First-principles data

Formula & System & Functional & Length of its H-Si bond to the surface (before the kick) [Å] & Bader charge of the kicked H (before the kick) [e] \\
\hline
Si(110) surface capped with one H per outermost atom and then modified by adding HCl at an areal density of 1.6 nm⁻² & recoil ejection of H from the surface, H knocked outward at 0° to the surface normal, starting 1.12 Å below the highest atom, 1 H-Si bond to the substrate, 1.25 nm² supercell at 0 K & DFT-r2SCAN & 1.48 & -0.61 \\